| Crystal | Symmetry | Case | Functional | Remark | Result |
|---|---|---|---|---|---|
| SnGe2Se2Te | P3m1 | (11-20) surface, 8.3 Å film | optB88-vdW | - | ionization potential 5.10 eV |
| C5NZr6 | P-31m, No. 162 | - | r²SCAN | doubtful: it includes the strain energy of another functional's geometry | heat of formation -1.03 eV per atom |
| CoNiPt | P3m1, No. 156 | - | PET-OMat-S (machine-learned potential) | - | shear modulus (VRH average) 97.24 GPa; VRH-averaged elastic modulus E 252.4 GPa; C11 376.4 GPa; C12 149.8 GPa; C13 115.7 GPa; C33 360.3 GPa |
| Mg4ZnO5 | C2/m | neutral Zn-on-Mg antisite (site 2 of 2), 30-atom cell | HSE06@PBE | - | theoretical largest energy gap near the Fermi level 5.215 eV; theoretical energy separation between the highest filled and lowest empty states 5.215 eV |